DFT results

Task: estimate the mBEEF result for FePtNi (I4mm, No. 107).
Answer: formation enthalpy -0.2 eV/atom

Task: estimate the OFR2 result for KNa2Sb (R3m, No. 160).
Answer: formation enthalpy -0.4 eV/atom

Task: estimate the DFT (PBEsol) result for LaBiCu2O2Te2 (P4mm).
Answer: formation enthalpy -1.2 eV/atom

Q: What does AM05 give for In2Ga4AlP7 (Imm2, No. 44) (remark: doubtful: it includes the strain energy of another functional's geometry)?
A: The formation enthalpy is -0.4 eV/atom.

Task: estimate the DFT (r2SCAN) result for CsKAgF5 (Pmmm).
Answer: formation enthalpy -2.1 eV/atom

Q: What does hybrid DFT (HSE06) give for Pd3Ga2 (I4/mmm)?
A: The formation enthalpy is -0.8 eV/atom.

Q: What does DFT-LDA give for MoGaOCl4 (C2, No. 5) (remark: doubtful: it includes the strain energy of another functional's geometry)?
A: The formation enthalpy is -1.2 eV/atom.

Task: estimate the DFT (PBEsol) result for NbMo2Ir (Ama2).
Answer: formation enthalpy -0.2 eV/atom

Task: estimate the MACE-MPA-0+D3(BJ) (machine-learned potential) result for CBiO3 (R-3m, No. 166).
Answer: formation enthalpy -1.4 eV/atom

Q: What does PET-OMat-S (machine-learned potential) give for MnFePt2Ni8 (C2/m, No. 12)?
A: The formation enthalpy is -0.1 eV/atom.

Q: What does DFT (r2SCAN) give for Os2O5 (C2/m, No. 12)?
A: The formation enthalpy is -0.9 eV/atom.

Task: estimate the DFT-LDA result for Pd4InGaAl4 (C2/m, No. 12) (remark: doubtful: it includes the strain energy of another functional's geometry).
Answer: formation enthalpy -0.7 eV/atom